Computed values

At the GGA-PBEsol level, Ti3Mn4Al (space group Im-3m, No. 229) shows a density of 6.36 g/cm³, an energy above competing phases of 60 meV/atom and a states at Fermi level of 0.71 per eV per atom.
At the r2SCAN+rVV10 level, Ni2HfZrS6 (space group I41md, No. 109) shows a density of 4.90 g/cm³, an energy above competing phases of 92 meV/atom and a cohesive energy of 5.29 eV/atom.
At the r²SCAN level, SrCuScF6 (space group P-31c, No. 163) shows a density of 3.75 g/cm³, an energy above competing phases of 145 meV/atom and a cohesive energy of 5.15 eV/atom.
At the r2SCAN+U level, Cu2NiO3 (space group Pmmn) shows a density of 6.61 g/cm³ and an energy above competing phases of 32 meV/atom.
In the lab, Tm2S3 (Ho2S3 type, P21/m) shows a density of 6.27 g/cm³. According to r2SCANh, Tm2S3 (space group P63/mcm, No. 193) has a density of 5.35 g/cm³ and an energy above competing phases of 118 meV/atom.
At the r²SCAN level, La2Th2Pu (space group R-3m) shows a density of 9.79 g/cm³, an energy above competing phases of 27 meV/atom, a cohesive energy of 4.58 eV/atom and a states at Fermi level of 1.30 per eV per atom.
According to r²SCAN, MgScSbO5 (space group P21/c) has a density of 5.18 g/cm³, an energy above competing phases of 17 meV/atom and a cohesive energy of 5.48 eV/atom.
According to r2SCAN+U, Cr2Si5O12 (space group C2/m) has a density of 2.64 g/cm³ and an energy above competing phases of 99 meV/atom.